Computed values

Calculations on the reaction Si-O + CH3OH → Si-OCH3 + H-O of one molecule with one Si-O bond in borophosphosilicate glass with three B and two P to 14 Si (modelled as Si28B6P4O75) (lowest found in a search over such bonds) with r²SCAN on r²SCAN+rVV10 geometries (remark: the same calculation in r2SCAN+rVV10 missed its lab check on reaction energies; the glass is a bond-switching model) yield a ΔEr with respect to the isolated gas molecule and the empty glass host (exothermic if < 0) of -0.35 eV.
Calculations on silicon(IV) oxide (SiO2) (No. 136) (rutile-type structure, uniaxial tension along [100], other stresses relaxed) with DFT (PBEsol) (remark: not checked against measurements; in r2SCAN an instability sets in before the peak) yield an engineering tensile strain at peak stress of 20 %.
With G0W0@ωB97X-D3(BJ)//ωB97X-D3(BJ), we obtain for gaseous AlH(OiPr) (name: hydrido(isopropoxo)aluminium) (remark: not checked against measurements) a binding energy of occupied level 1 counted down from the HOMO, degenerate levels counted once of 7.9 eV, a binding energy of occupied level 2 counted down from the HOMO, degenerate levels counted once of 10.6 eV, a binding energy of occupied level 3 counted down from the HOMO, degenerate levels counted once of 10.8 eV, a binding energy of occupied level 4 counted down from the HOMO, degenerate levels counted once of 11.1 eV, a binding energy of occupied level 5 counted down from the HOMO, degenerate levels counted once of 12.0 eV and a binding energy of occupied level 6 counted down from the HOMO, degenerate levels counted once of 12.7 eV.
Calculations on a Zn atom (with a share of the trapped electrons; neighbours O at 1.94, 2.12 and 2.13 Å; nearest metal Ga at 2.39 Å; 4.01 Å from the defect) at interstitial H (charge -1; as a hydroxyl; nearest metals Ga at 2.5 Å, Zn at 2.5 Å, Ga at 2.5 Å, Ga at 2.7 Å and Ga at 2.8 Å) in amorphous oxide of Ga and Zn in the atomic ratio 2:1 with DFT (r2SCAN) (remark: such values missed their lab check; a learned potential made the glass; metals trap two of the electrons; the sign means little, as η is near 1) yield a ⁶⁷Zn quadrupolar coupling constant C_Q of -22.1 MHz and a η (EFG) of 0.95.